Task: estimate the r2SCAN+U result for H2 K1 O6 P2 V1 in Cmc2_1.
Answer: shear modulus 29 GPa and Young's modulus 75 GPa

Q: What does r2SCAN+rVV10 give for bismuth in I4/mcm?
A: The magnetic moment is 0.00 μB per atom.

Q: What does r2SCAN+U give for iron aluminum oxide (Fe21Al9O40) in C2?
A: The magnetic moment is 1.21 μB per atom.

Task: estimate the DFT-PBEsol result for a (0 0 1) slab of As1 Fe2 P1 in P2_1/m.
Answer: work function 4.98 eV

Q: What does DFT (r2SCAN) give for B2 Fe5 Sb1 in I4/mcm?
A: The computed band gap is 0.00 eV.

Q: What does r2SCAN+rVV10 give for Cs12 Ga1 Ge4 Nb1 S18 in Cm?
A: The density is 3.59 g/cm³, the energy above competing phases is 41 meV/atom and the cohesive energy is 3.74 eV/atom.

Q: What does DFT (r2SCAN) give for barium iron nickel phosphide (BaFeNiP2) in I-4m2?
A: The density is 5.59 g/cm³, the energy above competing phases is -24 meV/atom, the cohesive energy is 4.50 eV/atom and the states at Fermi level is 0.49 per eV per atom.

Task: estimate the DFT (r2SCAN) result for the Cs-Rb-In compound CsRb2In6 in I4/mmm.
Answer: magnetic moment 0.00 μB per atom

Task: estimate the hybrid DFT (HSE06) result for manganese iron oxide (Mn2Fe2O7) in Fd-3m.
Answer: computed least direct gap 2.27 eV

Q: What does DFT (r2SCAN) give for magnesium aluminum oxide (Mg2Al2O5) in C2/m?
A: The density is 3.60 g/cm³, the energy above competing phases is 38 meV/atom and the cohesive energy is 5.91 eV/atom.

Q: What does r2SCAN+rVV10 give for the Ni-Cu-Cd-Zn compound Ni3CuCd4Zn4 in Pm?
A: The volume is 14.3 Å³ per atom.

Task: estimate the the RPA on the volume (on r2SCAN's orbitals) result for KTi2F7 in P2/m.
Answer: volume by the RPA 13.29 Å³ per atom